Task: estimate the PBEsol+D3(BJ) result for AgNCO (No. 11) (pressure: 1.5 GPa).
Answer: CBM effective mass 1.67 m_e

Task: estimate the r2SCAN meta-GGA result for Ga<sub>2</sub>BPAs<sub>2</sub> (No. 44) (under biaxial strain of +3% in the (001) plane).
Answer: CBM effective mass 0.29 m_e

Q: What does DFT-LDA give for Sn<sub>4</sub>Ge<sub>3</sub>Si<sub>3</sub> (No. 44) (under biaxial strain of -1.5% in the (001) plane)?
A: The computed band-gap energy is 0.00 eV.

Task: estimate the PET-OMat-S+D3(BJ) (machine-learned potential) result for CS14 (R-3m) (at 6 GPa) (remark: without LO-TO splitting).
Answer: highest-frequency Γ mode without LO–TO splitting 1520 cm-1

Task: estimate the SCAN+rVV10 result for BiGaSeO<sub>6</sub> (No. 149) (lattice fixed to that of BiGaTeO<sub>6</sub>).
Answer: harmonic mean of the directional hole effective masses 0.589 m_e

Task: estimate the r2SCAN+D3(BJ) result for C<sub>10</sub>H<sub>6</sub>O<sub>6</sub> (No. 15) (pressure: 4.5 GPa).
Answer: distance from O to its farthest first-shell neighbor 1.365 Å and relative change in volume ΔV/V<sub>0</sub> -15.63 %

Q: What does r2SCAN meta-GGA give for Mn4Pd5 (I4/mmm) (on the lattice of Mn4Co5)?
A: The density of states N(E) averaged over approximately E<sub>F</sub> ± 0.2 eV is 1.030 states/eV per atom.

Task: estimate the r2SCAN+D3(BJ) result for C<sub>2</sub>As<sub>2</sub>F<sub>12</sub>N<sub>2</sub>Te<sub>4</sub> (No. 14) (pressure: 4 GPa).
Answer: cell parameter a 5.948 Å, lattice constant b 9.961 Å, unit-cell edge length c 12.53 Å, crystal density 4.500 g/cm³, ⟨d<sub>NN</sub>⟩ 1.795 Å and shortest C–neighbor distance in the first coordination shell 1.155 Å

Q: What does SevenNet-l3i5 (machine-learned potential) give for Hf<sub>5</sub>FeZn<sub>4</sub> (No. 123) (remark: doubtful: it relaxed to a cell whose proportions differ from the given one's by over 8%)?
A: The softest optical mode frequency at q = 0 (negative if unstable) is 23.57 cm-1.

Q: What does HISS give for LiSc<sub>2</sub>BiO<sub>6</sub> (No. 146) (under biaxial strain of -2.25% in the (0001) plane, other dimensions fixed)?
A: The computed band-gap energy is 4.91 eV.

Task: estimate the SCAN+rVV10 result for Sc2Cr2CSi2 (C2/m) (at 12 GPa).
Answer: density of states N(E) averaged over approximately E<sub>F</sub> ± 0.2 eV 0.313 states/eV per atom

Q: What does EAM (force field) give for TiCo6Al6 (Immm)?
A: The softest optical mode frequency at q = 0 (negative if unstable) is -75.54 cm-1.

Q: What does PET-OMAD-S (machine-learned potential) give for PbHg<sub>3</sub>S<sub>2</sub>Se<sub>2</sub> (No. 25) (ordered, space group Aem2)?
A: The ΔE<sub>f</sub> is -0.21 eV per atom.

Q: What does SevenNet-l3i5 (machine-learned potential) give for Mg2STe (P-4m2)?
A: The relative energy E<sub>rel</sub> (reference: I-42d ordering) is 12.39 meV per atom.

Task: estimate the BLYP result for an atomically thin sheet of CdI<sub>2</sub>.
Answer: electron affinity χ 4.04 eV

Task: estimate the LAK result for La<sub>2</sub>GaAl<sub>4</sub>Si (No. 38) (remark: doubtful: it includes the strain energy of another functional's geometry).
Answer: ΔE<sub>f</sub> -0.50 eV per atom